Computed values

## hydroxylated (001) face of monoclinic-phase ZrO2 bearing 7.5 bridging OH groups per square nanometer, N atom (in C6H18N3Zr; bonded to 2 C and Zr, and to Zr of the surface) of the adsorbed product of the step O-H* + Zr(NMe2)4 → O-Zr(NMe2)3* + HNMe2, surface concentration Γ = 0.93 nm⁻²
r²SCAN+rVV10 results
remark: the product may have lower forms
d_N-C: 1.47 angstrom
d_N-Zr: 2.20 angstrom
nitrogen–zirconium bond distance to the surface: 2.52 angstrom
Δz above the uppermost heavy atom of the adsorbate-free surface: 1.3 angstrom

## adsorbate-free cubic-phase TaN(100) with structural distortion, N atom (in C6H18N3Sn; bonded to 2 C and Sn, and to Ta of the surface; one of 2 alike) of reacted Sn(NMe2)4 (split into C6H18N3Sn (on Ta) and C2H6N (on Ta)), surface concentration Γ = 0.65 nm⁻²
r²SCAN+rVV10 results
remark: the thin slab distorts; the surface is metastable, as it has a lower form; other products may be lower
d_N-C: 1.47 angstrom
d_N-Sn: 2.28 angstrom
nitrogen–tantalum bond distance to the surface: 2.28 angstrom
Δz above the uppermost heavy atom of the adsorbate-free surface: 1.7 angstrom

## GaN(10-10), with one F on each top Ga and one H on each top N, N atom (in C8H25HfN4; bonded to 2 C and Hf; one of 3 alike) of reacted Hf(NMe2)4 (turned into C8H25HfN4 (with H from the slab, on F)), coverage 1.01 per nm²
r²SCAN+rVV10 results
remark: other products may be lower
d_N-C: 1.45 angstrom
d_N-Hf: 2.04 angstrom
Δz above the uppermost heavy atom of the adsorbate-free surface: 3.2 angstrom

## clean rutile TiO2(110), N atom (in C6H18HfN3; bonded to 2 C and Hf) of reacted Hf(NMe2)4 (split into C6H18HfN3 (on O and Ti) and C2H6N (on Ti)), surface concentration Γ = 0.87 nm⁻²
r²SCAN+rVV10 results
remark: other products may be lower
d_N-C: 1.45 angstrom
d_N-Hf: 2.03 angstrom
Δz above the uppermost heavy atom of the adsorbate-free surface: 2.9 angstrom

## Ge(100)-(2×1) with the dangling bond of every dimer atom saturated by one Cl, N atom (in C8H24HfN4; bonded to 2 C and Hf, and to Ge of the surface) of reacted Hf(NMe2)4 (turned into C8H24ClHfN4 (with Cl from the slab, on Ge)), surface concentration Γ = 0.78 nm⁻²
r²SCAN+rVV10 results
remark: other products may be lower
d_N-C: 1.48 angstrom
d_N-Hf: 2.46 angstrom
nitrogen–germanium bond distance to the surface: 1.96 angstrom
Δz above the uppermost heavy atom of the adsorbate-free surface: -0.2 angstrom